DFT results

| Crystal | Symmetry | Case | Method | Remark | Result |
|---|---|---|---|---|---|
| hexagonal Ru | P6<sub>3</sub>/mmc | substitutional V solute on the Ru site at a coherent (10-12) twin boundary | DFT (r2SCAN) | not checked against measurements | segregation energy E<sub>seg</sub> at the fault-plane site with the smaller atomic volume, negative if segregation is favourable -0.407 eV |
| an extra La atom in hydrogenated amorphous silicon nitride (SiN:H) with 20% H | - | charge +1, Fermi level at mid-gap, mean over cells' lowest sites | r2SCAN+rVV10 on r2SCAN geometries | not checked against measurements; the glass is a bond-switching model; the guest binds to a flaw of the glass in some cells | solution energy with respect to elemental bulk La -3.48 eV; solution energy referenced to the isolated La atom -7.70 eV |
| gas-phase reaction RuCp2 + Si(OH)(NH2)3 → Ru(OSi(NH2)3)Cp + CpH | - | second reactant: a molecular model of a silanol on nitride; surface modeled: silicon nitride | ωB97X-D3(BJ) | - | distance between the newly bonded H and C atoms in the second product 1.11 angstrom; Mayer's bond order for the new hydrogen-carbon bond in the second-listed product 0.92 |
| Cu | Fm-3m | in shear on (110) along [1-10], other stresses relaxed | DFT-PBEsol | - | true stress in shear at 1.4% strain 0.43 GPa; true stress in shear at 3.5% strain 1.04 GPa; true stress in shear at 7% strain 1.90 GPa; true stress in shear at 10.5% strain 2.46 GPa; true stress in shear at 12.2% strain 2.61 GPa; true stress in shear at 14% strain 2.65 GPa |